When Mg2Nb2Zr (No. 139) is calculated with hybrid DFT (HSE06), the density of states within about 0.2 eV of the Fermi level is 0.725 states/eV per atom. We ran DFT (r2SCAN) on BiVO4 (C2) and found that its median energy of the optical transitions is 6.567 eV. When MgHgO2 (C2/c) is calculated with AM05, the volume is 13 Å³ per atom. We ran DFT (r2SCAN) on YGaAlAs3 (C2221) (on the lattice of InGaAlAs3) and found that its mean distance to the nearest neighbour is 2.471 Å and its mean distance from the Y site to its 4 nearest neighbours is 2.715 Å. When Sc3InN4 (Pm-3m) (at 7.5 GPa) is calculated with optB86b-vdW, the computed band gap is 0.4 eV. We ran DFT (PBEsol) on CsCl-type ruthenium monoaluminide (uniaxial [111] strain of -3%) and found that its resistivity times mean free path, ρλ (in the basal plane) is 5.541 10⁻¹⁶ Ω m², its resistivity times mean free path, ρλ (along c) is 5.419 10⁻¹⁶ Ω m², its energy relative to the unstrained cell is 14.19 meV/atom and its uniaxial stress, positive in tension is -11.98 GPa. When PtIn2 (I4/mcm) is calculated with DFT (PBEsol), the resistivity from phonons at 300 K (in the basal plane) is 10.26 μΩ cm, the resistivity from phonons at 300 K (along c) is 17.44 μΩ cm, the electron-phonon coupling constant λ is 0.473 and the electrons' mean free path at 300 K is 10.10 nm. When AgBiF4 (No. 123) is calculated with DFT (PBEsol), the shear modulus (Hill average) is 24.38 GPa, the Young's modulus (Hill average) is 66.43 GPa, the elastic constant C11 is 138.1 GPa, the elastic constant C12 is 70.04 GPa and the elastic constant C13 is 53.93 GPa. When KCu2VO4 (I-42m) is calculated with hybrid DFT (HSE06), the formation energy is -1.6 eV per atom. When Zn4TeSe3 (Pm-3m) is calculated with DFT (r2SCAN), the volume is 20 Å³ per atom. When In2BAlSb4 (No. 6) is calculated with DFT (r2SCAN), the lowest optical phonon at the zone centre (negative if imaginary) is 26.46 cm⁻¹. We ran DFT (r2SCAN) on Pb3CdTe4 (No. 47) and found that its volume is 33 Å³ per atom. We ran r²SCAN+D3(BJ)-ATM on KAsF4 (C2) (+1.5% biaxial strain in the (001) plane) and found that its energy relative to the unstrained cell is 0.672 meV/atom and its mean in-plane stress, positive in tension is 0.418 GPa. We ran LAK on Ti2FeIr2PdAl2 (No. 115) (remark: doubtful: it includes the strain energy of another functional's geometry) and found that its formation energy is -0.8 eV per atom. When ScGa2Al2N5 (No. 160) (+0.5% equibiaxial strain in (0001)) is calculated with hybrid DFT (HSE06) (remark: without LO-TO splitting), the highest zone-center phonon frequency is 812 cm⁻¹. When CdGaSbTe (No. 160) is calculated with DFT (PBEsol), the formation energy is -0.2 eV per atom.